DFT results

WC predicts that ZrSc2Pt3Zn3 (No. 38) (remark: doubtful: it includes the strain energy of another functional's geometry) has an alloy formation enthalpy from the P-62m parent compounds ScPtZn and ZrPtZn of 2.949 meV atom⁻¹.